DFT results

BiCuPdS3 in P212121, no. 19, (100) surface, Bi-terminated, with a half layer of S, Bi, Cu, 2 Pd, Cu and 6 S beneath, from the bulk band edges
functional: DFT (r2SCAN)
electron affinity χ: 3.4 eV

4H-ZnS, (11-20) surface, ZnS-terminated, with ZnS beneath, from the bulk band edges
functional: hybrid DFT (HSE06)
electron affinity χ: 3.4 eV
measured: ZnS (phase not stated): electron affinity = 3.82 eV (300 K)

ThRu4P12 in Im-3, no. 204, (211) surface, P-terminated, with ThRu (out of ThRu2) and P beneath, from the bulk band edges
functional: hybrid DFT (HSE06)
electron affinity χ: 3.8 eV

Cs3La(N3)6 in P-1, no. 2, (001) surface, N-terminated, with N and CsN beneath, from the bulk band edges
functional: DFT (r2SCAN)
electron affinity χ: 1.1 eV

Sr2SnSbAs in P21/m, no. 11, (10-1) surface, Sn-terminated, with Sb beneath, from the bulk band edges
functional: hybrid DFT (HSE06)
electron affinity χ: 3.1 eV

Sr2Al6O11 in Pnnm, no. 58, (010) surface, SrO2-terminated, with Sr beneath, from the bulk band edges
functional: DFT (r2SCAN)
electron affinity χ: -0.2 eV

Sr3In2P4 in Pnnm, no. 58, (100) surface, terminated by a half layer of Sr, with In beneath, from the bulk band edges
functional: hybrid DFT (HSE06)
electron affinity χ: 2.3 eV

SrTiO3 in Imma, no. 74, (011) surface, terminated by O (out of SrO2), with Ti beneath, from the bulk band edges
functional: hybrid DFT (HSE06)
electron affinity χ: 4.8 eV
measured: SrTiO3 (Pm-3m): electron affinity = 3.9 eV

Sr2YGaTe5 in Cmc21, no. 36, (010) surface, terminated by a half layer of Te, with Te beneath, from the bulk band edges
functional: hybrid DFT (HSE06)
electron affinity χ: 4.7 eV

NiGaCr4Se8 in F-43m, no. 216, (111) surface, terminated by a half layer of Cr, with Ni beneath, from the bulk band edges
functional: hybrid DFT (HSE06)
electron affinity χ: 4.7 eV

Cd2GeSiAs4 in I-4, no. 82, (110) surface, As-terminated, with CdGe beneath, from the bulk band edges
functional: hybrid DFT (HSE06)
electron affinity χ: 4.2 eV

KAuS5 in Ibam, no. 72, (100) surface, terminated by 4 S, with S beneath, from the bulk band edges
functional: hybrid DFT (HSE06)
electron affinity χ: 3.7 eV

Ruddlesden-Popper SrLa2Al2O7 in I4/mmm, no. 139, (101) surface, O-terminated, with La beneath, from the bulk band edges
functional: hybrid DFT (HSE06)
electron affinity χ: 0.5 eV

TiGe2O6 in C2/c, no. 15, (11-1) surface, O-terminated, with Ge beneath, from the bulk band edges
functional: DFT (r2SCAN)
electron affinity χ: 4.7 eV

Cu4Ga3AlSe8 in P1, (001) surface, ending in Cu over Se, Cu, Se, Ga, Se, Ga, Se, Cu, Se, Cu, Se and Al, from the bulk band edges
functional: DFT (r2SCAN)
electron affinity χ: 4.3 eV

Bi4In2S9 in P-3c1, no. 165, (01-12) surface, S-terminated, with 2 S beneath, from the bulk band edges
functional: hybrid DFT (HSE06)
electron affinity χ: 4.3 eV

orthorhombic Bi2S3, (201) surface, S-terminated, with 2 Bi beneath, from the bulk band edges
functional: r²SCAN+rVV10
electron affinity χ: 4.1 eV

zincblende MnSe in F-43m, no. 216, (110) surface, MnSe-terminated, with MnSe beneath, from the bulk band edges
functional: DFT (r2SCAN)
electron affinity χ: 3.9 eV

Ba2PdF6 in Cmce, no. 64, (100) surface, terminated by a half layer of Pd, with 2 F beneath, from the bulk band edges
functional: hybrid DFT (HSE06)
electron affinity χ: 4.3 eV

orthorhombic CsCaI3 in Pnma, (001) surface, ending in 2 I over I, from the bulk band edges
functional: r²SCAN+rVV10
electron affinity χ: 2.5 eV

BaCe2FeS5 in I4/mcm, no. 140, (213) surface, BaFeS-terminated, with Ce beneath, from the bulk band edges
functional: DFT (r2SCAN)
electron affinity χ: 3.2 eV

Zn2InTaN4 in Pmn21, no. 31, (110) surface, In-terminated, with N beneath, from the bulk band edges
functional: hybrid DFT (HSE06)
electron affinity χ: 2.9 eV

zircon-type ZrSiO4, (101) surface, Zr-terminated, with 2 O beneath, from the bulk band edges
functional: hybrid DFT (HSE06)
electron affinity χ: 0.6 eV

Sr2V2O7 in P-1, no. 2, (100) surface, O-terminated, with O and O beneath, from the bulk band edges
functional: DFT (r2SCAN)
electron affinity χ: 3.5 eV